Simulation summary

When TaCl5 adsorbed on SiOCH, modeled as methylated amorphous SiO2 with 2.8 Si-CH3 and 1.4 OH per nm² (1.45 nm² of surface per supercell) is calculated with transition-state theory on HSE06-D3(BJ)//r2SCAN+rVV10 (remark: not checked against measurements; one patch of a glass that a learned potential made; the slab may have a lower form), the activation energy for molecular desorption from the Arrhenius equation at 250 °C is 0.97 eV, the decadic logarithm of the molecular desorption rate constant in s⁻¹ at 150 °C is 6.0, the decadic logarithm of the molecular desorption rate constant in s⁻¹ at 250 °C is 8.2, the decadic logarithm of the molecular desorption rate constant in s⁻¹ at 350 °C is 9.7 and the decadic logarithm of the molecular desorption rate constant in s⁻¹ at 450 °C is 10.8.